DFT results

r2SCAN+rVV10 gives (cyclopentadienyl)trimethoxohafnium adsorbed on a full inhibitor layer of aniline (bound by aniline → C6H6N* + ½ H2; 5.4 per nm²), less one molecule per cell, on bare (111) face of copper (slab cell with a surface area of 1.48 nm²) (remark: not checked against measurements) a molecular E_ads, negative for exothermic adsorption of -0.63 eV.
rev-vdW-DF2//r2SCAN+rVV10 predicts that the reaction MoO2Cl2 → MoOCl2* + O* at a full inhibitor layer of aniline (bound by aniline → C6H6N* + ½ H2; 2.7 per nm²) on bare (110) face of tungsten (slab cell with a surface area of 1.48 nm²) (remark: not checked against measurements; a higher saddle may lie on the way; from a constrained structure, not a true saddle; other bonds change too) has an E_TS relative to the separated reactants of -2.58 eV and a transition-state energy difference between the inhibited and uninhibited surfaces (inhibited − uninhibited, each at its best site) of 1.79 eV.
optB88-vdW//r2SCAN+rVV10 gives bis(ethylcyclopentadienyl)ruthenium adsorbed on a full inhibitor layer of chlorotrimethylsilane (bound by SiMe3Cl → SiC3H8Cl* + ½ H2; 2.5 per nm²), less one molecule per cell, on bare (0001) face of ruthenium (slab cell with a surface area of 1.57 nm²) (remark: not checked against measurements; a better pose may have been missed; includes a rearrangement of the surface; the inhibitors move aside, over an unknown barrier) a molecular E_ads, negative for exothermic adsorption of -0.65 eV.
r2SCAN+rVV10 gives the reaction [C6H6N]* + Ru(cymene)(chd) → [C6H6N]Ru(cymene)* + chd (Ru(cymene)(chd) = (1,3-cyclohexadiene)(p-cymene)ruthenium) at a full inhibitor layer of aniline (bound by aniline → C6H6N* + ½ H2; 4.5 per nm²) on bare TiN(100) (1.78 nm² cell) (remark: not checked against measurements; from a constrained structure, not a true saddle) an E_TS relative to the separated reactants of 5.77 eV and an activation barrier from the adsorbed state of 6.39 eV.
transition-state theory on optB88-vdW//r2SCAN+rVV10 gives the reaction MoO2Cl2 → MoO2Cl(H)* + Cl* (addition of the surface's O-H to its oxo ligand, with what it took from the surface in brackets, in which further bonds part too) on aminated monoclinic HfO2(001), with 3.8 bridging NH2 and 3.8 bridging OH per nm² (1.06 nm² cell, gas at 10 Pa) (remark: r2SCAN+rVV10 missed its lab check on sticking probabilities; a lower path may exist; the saddle may be that of another motion; the slab has a lower form; with estimated vibrations) a log10[k(250 °C)/s⁻¹] for the adsorbed precursor state reacting of 2.6.
transition-state theory on optB88-vdW//r2SCAN+rVV10 gives the reaction O-H* + Ti(NMe2)4 → O-Ti(NMe2)3* + HNMe2 (Ti(NMe2)4 = tetrakis(dimethylamido)titanium) on disordered RuO2 layer on Ru(0001), with 3.8 OH per nm² (a model of ruthenium's native oxide) (1.57 nm² supercell, gas pressure 10 Pa) (remark: r2SCAN+rVV10 missed its lab check on sticking probabilities; a structure isn't fully relaxed; its electronic state is in doubt; one patch of a glass that a learned potential made) a base-10 logarithm of the reverse rate coefficient in s⁻¹ at 250 °C of 6.0 and a log10 of the reactive sticking coefficient at 250 °C of 0.0.
r2SCAN+rVV10 predicts that the reaction MoO2(acac)* + H2 → MoHO(OH)(acac)* on amorphous Si3N4 with 4.3 NH2 and 4.3 NH per nm², carrying the product of N-H* + MoO2(acac)2 → N-MoO2(acac)* + Hacac (slab cell with a surface area of 2.33 nm²) (remark: one patch of a glass that a learned potential made; the precursor's own reaction is doubtful; the reference surface relaxed to a lower form; the slab has a lower form) has a Bader charge of the reacting Mo atom at the transition state of 2.62 e and a Bader charge of the reacting O atom at the transition state of -0.97 e.
HSE06-D3(BJ)//r2SCAN+rVV10 predicts that the reaction C2H3O2* + H2 → AcOH + H* at a full inhibitor layer of acetic acid (bound by AcOH + OH* → C2H3O2* + H2O; 4.1 per nm²) on amorphous MoO3 slab with a surface OH density of 4.1 per nm², modeling the native oxide on molybdenum (slab cell with a surface area of 1.46 nm²) (remark: r2SCAN+rVV10 missed its lab check on layers' densities and losses; from a constrained structure, not a true saddle; one patch of a glass that a learned potential made; the reference surface relaxed to a lower form) has an activation barrier from the adsorbed state of 0.97 eV and an E_TS relative to the separated reactants of 0.89 eV.